Simulation summary

At the r2SCAN+rVV10 with HSE06 band edges level, the fcc Al(100)/monoclinic ZrO2(111) interface (remark: this method failed a lab check: a barrier's change between two metals on one substrate) shows an n-type barrier height of 0.76 eV and a p-type barrier height of 4.44 eV. In experiments on Al on ZrO2, the Schottky barrier for electrons is 1.6 eV (film, internal photoemission).

According to r2SCAN+rVV10 with HSE06 band edges, a tetragonal Sr3SiO5(110)/rhombohedral MoS2(0001) junction has a valence band step from the substrate to the film of 0.09 eV and a conduction band step from the substrate to the film of 4.30 eV.

According to r2SCAN+rVV10, a rhombohedral Ba3Nb2O8(01-15)/hexagonal K3P(10-11) junction has an ideal work of separation of 0.55 J m-2, a closest atomic contact across the interface of 2.56 angstrom and an interface dipole Δ of 1.32 eV.

At the r2SCAN+rVV10 with HSE06 band edges level, the rhombohedral Bi(01-12)/monoclinic TiS3(001) interface (remark: this method failed a lab check: a barrier's change between two metals on one substrate) shows an n-type barrier height of 0.24 eV and a p-type barrier height of 0.84 eV.

According to DFT-r2SCAN, crystalline WZrN2 deposited on a-HfO2, interfacial oxygen 2 nm⁻² (remark: a learned potential made the glass) has a work function Φ of the detached electrode of 5.094 eV and an unrelaxed work of separation of 2.405 J m-2.

At the r2SCAN+rVV10 level, Sn(100) on a Sr-terminated SrSnO3(010) substrate (remark: this method failed a lab check: a work of adhesion's change between two substrates) shows an ideal work of separation of 0.60 J m-2, a work of adhesion (capped at twice the metal surface energy) of 0.60 J m-2 and a contact angle (CA) of 89 deg.

At the r2SCAN+rVV10 with HSE06 band edges level, a hexagonal ZnO(11-20)/cubic AlP(110) junction shows a valence band step from the substrate to the film of -1.44 eV and a conduction band step from the substrate to the film of -1.19 eV.

According to HSE06 with spin–orbit coupling, the Si1−xGex (x = 0.21875)–Si1−xGex (x = 0.0625) heterointerface, pseudomorphic on Si0.75Ge0.25(001) has a conduction band step from the first layer to the second layer of -0.134 eV, a valence band step from the second layer to the first layer of 0.088 eV, a calculated Eg(first layer) of 1.023 eV and a calculated Eg(second layer) of 0.978 eV.

According to r2SCAN+rVV10, a Ruddlesden-Popper Ca3Ti2O7(100)/olivine-type Ca2GeO4(010) junction has an ideal work of separation of 1.03 J m-2, a closest atomic contact across the interface of 2.11 angstrom and an interface dipole Δ of -0.03 eV.

According to r2SCAN with HSE06 band edges, a ReSi contact on Si(111), with N segregation (remark: this method failed its lab check) has an n-type barrier height of 0.32 eV and a p-type barrier height of 0.80 eV.

At the r2SCAN with HSE06 band edges level, a Mo contact on InGaP2(001) (remark: this method failed a lab check: a barrier's change between two contacts on one III–V crystal; this method failed a lab check: a barrier's change between two nitrides or other such compounds on Si or Ge) shows an n-type barrier height of 0.99 eV and a p-type barrier height of 0.74 eV.

According to r2SCAN+rVV10, Ir(111) on Ti-ended Ti2AlN(0001) (211 MAX structure) has an equilibrium interface separation deq of 2.22 angstrom.

According to r2SCAN with HSE06 band edges, a Ta2B contact on Si(110) (remark: this method failed its lab check) has an n-type barrier height of 0.35 eV and a p-type barrier height of 0.77 eV.

According to DFT-r2SCAN, V3Ta deposited on a-Al2O3 (remark: a learned potential made the glass) has a work function Φ of the detached electrode of 3.860 eV and an unrelaxed work of separation of 3.288 J m-2.

At the r2SCAN+rVV10 level, a cubic ScAl3(100)/trigonal SrMg2N2(10-11) junction (remark: this method failed a lab check: work of separation) shows an ideal work of separation of 0.97 J m-2.

At the DFT-r2SCAN level, Ta2B on ZnO(0001) shows an interface energy per unit area of -1.04 J m-2.

At the r2SCAN with hybrid band edges level, the a-Sc0.9Hf0.1O1.55/InP insulator-semiconductor interface (remark: a learned potential made the glass; this method failed its lab check) shows a conduction band step from the semiconductor to the insulator of 2.581 eV and a valence band step from the insulator to the semiconductor of 1.937 eV.

At the r2SCAN+rVV10 level, an orthorhombic Ca2Sn(001)/tetragonal SrHCl(001) junction shows an ideal work of separation of 0.44 J m-2, a closest atomic contact across the interface of 2.73 angstrom and an interface dipole Δ of 0.28 eV.

At the r2SCAN+rVV10 with HSE06 band edges level, a trigonal BaMg2Sb2(10-11)/tetragonal Zr3GeO8(101) junction shows a valence band step from the substrate to the film of 4.03 eV and a conduction band step from the substrate to the film of -0.52 eV.

At the r2SCAN+rVV10 level, In(101) on V-ended V3Si(001) (A15 structure) shows an ideal work of separation of 2.55 J m-2, a work of adhesion (capped at twice the metal surface energy) of 1.03 J m-2, a contact angle (CA) of 0 deg and an equilibrium interface separation deq of 1.66 angstrom.

At the r2SCAN+rVV10 level, a monoclinic Pd7Se2(100)/antifluorite Li2O(111) junction (remark: this method failed a lab check: work of separation) shows an ideal work of separation of 0.83 J m-2.

At the r2SCAN+rVV10 level, Fe(110) on a Pt-terminated PtCoO2(0001) substrate shows an ideal work of separation of 6.00 J m-2, a work of adhesion (capped at twice the metal surface energy) of 5.68 J m-2, a contact angle (CA) of 0 deg and an equilibrium interface separation deq of 2.12 angstrom.

According to DFT-r2SCAN, Mo3Si deposited on a-HfSiO4 (remark: a learned potential made the glass) has a work function Φ of the detached electrode of 4.058 eV and an unrelaxed work of separation of 1.142 J m-2.

According to DFT-r2SCAN, MoSn deposited on a-ZrO2 (remark: a learned potential made the glass; this method failed a lab check: effective work function on HfO₂) has an EWF of 4.408 eV.

At the r2SCAN+rVV10 level, a tetragonal MnIr(112)/monoclinic Sr2B2O5(001) junction shows a closest atomic contact across the interface of 1.99 angstrom and an interface dipole Δ of 2.14 eV.

At the r2SCAN+rVV10 with HSE06 band edges level, Ni(001) on NaCl(001) (rock salt structure) shows an n-type barrier height of 2.34 eV.

At the r2SCAN+rVV10 with HSE06 band edges level, a tetragonal HgI2(001)/orthorhombic InI(010) junction shows a valence band step from the substrate to the film of -1.54 eV and a conduction band step from the substrate to the film of -1.18 eV.

According to r2SCAN+rVV10 with HSE06 band edges, Au(001) on a GaN(11−20) substrate has an n-type barrier height of 1.51 eV. In experiments on Au on GaN, the Schottky barrier for electrons is 0.94 eV (film, undoped n-type, grown on sapphire by HVPE, C-V).

At the r2SCAN+rVV10 level, Ir(001) on a MoC(10−11) substrate shows an equilibrium interface separation deq of 2.01 angstrom.

At the DFT-r2SCAN level, an YIr2 contact on GaAs(110) shows an interface energy per unit area of 0.45 J m-2.

According to r2SCAN+rVV10 with HSE06 band edges, the B2 HoRh(110)/tetragonal PbTiO3(100) interface (remark: this method failed a lab check: a barrier's change between two metals on one substrate; 4f levels left out) has an n-type barrier height of 0.25 eV and a p-type barrier height of 2.60 eV.

According to r2SCAN+rVV10, Al(001) on a B-terminated MgB2(10−14) substrate has an ideal work of separation of 1.88 J m-2, a work of adhesion (capped at twice the metal surface energy) of 1.88 J m-2, a contact angle (CA) of 55 deg and an equilibrium interface separation deq of 1.10 angstrom.